Calculated properties

crystal	symmetry	theory	volume [Å³ per atom]
CmHP4O12	P-1	DFT (r2SCAN)	13.0
C12H13NOS	P21	r2SCAN+rVV10	9.4
Zr6Pd5Au	C2/m	DFT (r2SCAN)	18.5
Bi4Ca8H2O	I4/mmm	r2SCAN+rVV10	24.7
Rb(UO2)2(C2O4)2(OH)·2H2O	P21/m	r2SCAN+U	13.7
Al3Zn13	Amm2	DFT (r2SCAN)	14.8
Ba2AgIn	P21/m	DFT (r2SCAN)	39.1
CrSi2W	P4mm	DFT (r2SCAN)	12.8